Mo segregated at the fcc Cu Σ5 (310)[001] symmetric tilt GB, substituted for Cu, areal solute concentration 1.24 atoms/nm² / r²SCAN + Landauer transport (remark: this method missed its lab check on pure metals' clean boundaries; what a magnetic solute adds depends strongly on the functional; the functionals differ on the solute's moment; may not be converged) / spin-up resistance-area product 0.772 fΩ m² / spin-down areal resistance 0.730 fΩ m²